amorphous gallium-zinc oxide (1:5 Ga:Zn), H atom (neighbours Ga at 1.61 Å (which has 3 O), Zn at 1.92 Å (3 O); nearest O at 2.77 and 2.78 Å) at an O vacancy holding one H (charge 0; as H on metal; the missing O was bonded to 2 Ga and 1 Zn; nearest metals Ga at 1.7 Å, Zn at 2.0 Å, Ga at 2.9 Å, Zn at 3.0 Å and Zn at 3.3 Å) | LAK on r2SCAN geometries (remark: a learned potential made the glass; it may ionize in a larger cell; this form is never the stable one in HSE06) | s-projected atomic spin population (PAW sphere) 0.005 electrons
a-InGaZnO4 model prepared by cooling at 270 K/ps, Ga atom (neighbours O at 1.86, 1.87, 1.88 and 1.89 Å; nearest metal Ga at 3.10 Å; 4.35 Å from the defect) at an O vacancy with one H 3.7 Å away (charge 0; as H on metal; the missing O was bonded to 2 In and 1 Ga; the metals nearest to the vacant site are In at 2.0 Å, Zn at 2.2 Å, Zn at 2.6 Å, Zn at 2.7 Å and Ga at 2.9 Å) | LAK on r2SCAN geometries (remark: a learned potential made the glass; it may ionize in a larger cell) | s-projected atomic spin population (PAW sphere) 0.002 electrons | p contribution to the atom's net spin in its projector augmented-wave (PAW) sphere 0.001 electrons | atomic d spin population ρd within the PAW radius 0.000 electrons
amorphous In-Ga-Zn oxide (In:Ga:Zn = 2:3:1), H atom (neighbours In at 1.97 Å (which has 3 O), In at 2.07 Å (5 O); nearest O at 2.40 and 2.69 Å) at an O vacancy with one H 2.3 Å away (charge 0; as H on metal; the missing O was bonded to 2 In and 1 Ga; the metals nearest to the vacant site are Ga at 1.7 Å, In at 1.8 Å, In at 2.5 Å, Ga at 2.9 Å and Zn at 3.1 Å) | DFT-r2SCAN (remark: a learned potential made the glass; this form is never the stable one in HSE06) | s-projected atomic spin population (PAW sphere) 0.094 electrons
amorphous indium-zinc oxide (2:1 In:Zn), Zn atom (neighbours O at 1.92, 1.96 and 2.01 Å; nearest metal In at 2.73 Å; 1.93 Å from the defect) at an O vacancy with one H 2.6 Å away (charge 0; as H on metal; the missing O was bonded to 3 In and 1 Zn; the metals nearest to the vacant site are In at 1.8 Å, Zn at 1.9 Å, In at 2.2 Å, In at 2.7 Å and In at 3.4 Å) | DFT-r2SCAN (remark: a learned potential made the glass; the structure isn't a minimum in HSE06; it may ionize in a larger cell; this form is never the stable one in HSE06) | s-projected atomic spin population (PAW sphere) 0.030 electrons | p contribution to the atom's net spin in its projector augmented-wave (PAW) sphere 0.042 electrons | atomic d spin population ρd within the PAW radius 0.019 electrons